{"compound": "ScLiO2", "space_group": "I41/amd, No. 141", "system": "N substituting for O, in the growth that favours it most", "method": "r²SCAN with HSE06 band edges", "E_form at the VBM (q = +3) [eV]": -1.03, "E_form at the VBM (q = +2) [eV]": -0.43, "E_form at the VBM (q = +1) [eV]": 0.80, "E_form at the VBM (q = 0) [eV]": 2.19, "E_form at the VBM (q = -1) [eV]": 4.35}
{"compound": "Ba2LaTaO6", "space_group": "C2/m", "system": "Zr on La's site, in the growth that favours it most", "method": "r²SCAN with HSE06 band edges", "remark": "further charges may be stable", "E_form at the VBM (q = +1) [eV]": -3.92, "E_form at the VBM (q = 0) [eV]": 1.03}
{"compound": "ZnSrPF", "space_group": "P4/nmm, No. 129", "system": "F vacancy, in the growth that favours it most", "method": "r²SCAN with HSE06 band edges", "E_form at the VBM (q = +1) [eV]": -0.43, "E_form at the VBM (q = 0) [eV]": 1.26}
{"compound": "α-GaTe", "system": "O substituting for Te, site 4i at 0.34 0 0.32, in the growth that favours it most", "method": "r²SCAN+rVV10 with HSE06 band edges", "E_form at the VBM (q = 0) [eV]": 1.29, "E_form at the VBM (q = -1) [eV]": 2.94, "E_form at the VBM (q = -2) [eV]": 4.22}
{"compound": "ZnMg3O4", "space_group": "P-43m, No. 215", "system": "interstitial Zn, in the growth that favours it most", "method": "r²SCAN with HSE06 band edges", "E_form at the VBM (q = +2) [eV]": -2.70}
{"compound": "Th2S5", "space_group": "Pbcn", "system": "Br on S's site, site 4c at 0 0.75 0.25, in the growth that favours it most", "method": "r²SCAN with HSE06 band edges", "E_form at the VBM (q = +1) [eV]": -0.12, "E_form at the VBM (q = -1) [eV]": 4.25}
{"compound": "ilmenite-type ZnGeO3", "space_group": "R-3", "system": "Al on Zn's site, in the growth that favours it most", "method": "r²SCAN with HSE06 band edges", "E_form at the VBM (q = +1) [eV]": -2.64, "E_form at the VBM (q = 0) [eV]": 1.76}
{"compound": "AsSF", "space_group": "P21/m, No. 11", "system": "N substituting for S, in the growth that favours it most", "method": "r²SCAN+rVV10 with HSE06 band edges", "remark": "further charges may be stable", "E_form at the VBM (q = 0) [eV]": 2.70, "E_form at the VBM (q = -1) [eV]": 4.27}
{"compound": "Zn3CdS4", "space_group": "P-43m, No. 215", "system": "F substituting for S, in the growth that favours it most", "method": "r²SCAN with HSE06 band edges", "remark": "further charges may be stable", "E_form at the VBM (q = +1) [eV]": -0.69, "E_form at the VBM (q = -1) [eV]": 3.92}
{"compound": "SrSeO3", "space_group": "P21/m, No. 11", "system": "interstitial Sr, in the growth that favours it most", "method": "r²SCAN with HSE06 band edges", "remark": "further charges may be stable", "E_form at the VBM (q = +2) [eV]": -1.35, "E_form at the VBM (q = +1) [eV]": 2.27, "E_form at the VBM (q = 0) [eV]": 4.81}
{"compound": "RuSi4P4", "space_group": "P1, No. 1", "system": "Ge substituting for P, site 1a at 0.34 0.23 0.76, in the growth that favours it most", "method": "r²SCAN with HSE06 band edges", "E_form at the VBM (q = -1) [eV]": 2.05}
{"compound": "Os2Si3", "space_group": "Pbcn", "system": "Ga on Si's site, site 8d at 0.13 0.4 0.4, in the growth that favours it most", "method": "r²SCAN with HSE06 band edges", "E_form at the VBM (q = 0) [eV]": 0.87, "E_form at the VBM (q = -1) [eV]": 0.87}